Simulation summary

| formula | symmetry | system | functional | remark | result |
|---|---|---|---|---|---|
| nitronium nitrate (nitric anhydride) | - | - | HSE06+D3 | - | electron effective mass 6.51 m0 |
| trigonal ordered SnW0.5Mo0.5S4 | P3m1 | -1% uniaxial strain along [1-100] | HSE06+D3(BJ) | - | calculated band gap 0.28 eV |
| tetragonal cesium magnesium tin sulfide (Cs2MgSnS4) | I-42m | - | r2SCAN-L | - | average volume per atom 29.8 Å^3/atom |
| tetragonal Ni-Co-Sn compound Ni5Co2Sn | I4/mmm | - | vdW-DF-cx | doubtful: it includes the strain energy of another functional's geometry | E_form -0.03 eV atom⁻¹ |
| Ca2Mg2SiGe | P21/m | - | HSE06 | - | average volume per atom 23.0 Å^3/atom |
| trigonal sodium barium vanadium fluoride (NaBaVF6) | P312 | - | r2SCAN | - | highest spin moment of any atom 1.858 Bohr magnetons |
| rhombohedral copper vanadium fluoride (CuVF6) | R-3 | - | PBEsol | - | stiffness matrix element C33 77.47 GPa; stiffness matrix element C44 28.13 GPa; Poisson's ratio from the Hill-averaged bulk and shear moduli 0.191; polycrystalline longitudinal elastic wave velocity vl 3.773 km s⁻¹; speed of sound (shear waves, polycrystal) 2.332 km s⁻¹; elastic Debye temperature θD 333.6 K |
| orthorhombic Al4B3Sb7 | Imm2 | - | PBEsol | - | E_form 0.23 eV atom⁻¹ |